According to LAK on r2SCAN geometries, a Ga atom (neighbours O at 1.82, 1.84, 1.87 and 1.89 Å; nearest metal Ga at 3.14 Å; 4.43 Å from the defect) at an O vacancy (charge +1; the missing O was bonded to 1 In, 1 Ga and 1 Zn; nearest metals Ga at 1.6 Å, Zn at 2.4 Å, In at 3.3 Å, Zn at 3.3 Å and Zn at 3.4 Å) in low-density amorphous InGaZnO4 (5.24 g/cm³) (remark: not checked against measurements; a learned potential made the glass; the isotropic part lacks core polarization; this form is never the stable one in HSE06) has a ⁶⁹Ga isotropic hyperfine coupling constant of 76.7 MHz, a smallest-magnitude ⁶⁹Ga A-tensor principal value of 73.3 MHz, a ⁶⁹Ga HFC tensor principal value of intermediate magnitude of 73.8 MHz and a gallium-69 principal hyperfine parameter A of largest magnitude of 83.0 MHz. According to DFT-r2SCAN, a Ga atom (neighbours O at 1.88, 1.89, 1.95, 1.95 and 2.07 Å; nearest metal Ga at 2.84 Å; 4.44 Å from the defect) at an O vacancy holding one H (charge 0; as H on metal; the missing O was bonded to 3 Ga; nearest metals Ga at 1.9 Å, Ga at 2.0 Å, Ga at 3.0 Å, Ga at 3.0 Å and Ga at 3.0 Å) in amorphous Ga2O3 (remark: not checked against measurements; a learned potential made the glass; this method's Ga and In couplings were 30 to 70% too small in two measured radicals; the isotropic part lacks core polarization; this form is never the stable one in HSE06) has a ⁶⁹Ga isotropic hyperfine coupling constant of 99.0 MHz, a smallest-magnitude ⁶⁹Ga A-tensor principal value of 97.0 MHz, a ⁶⁹Ga HFC tensor principal value of intermediate magnitude of 97.0 MHz and a gallium-69 principal hyperfine parameter A of largest magnitude of 103 MHz.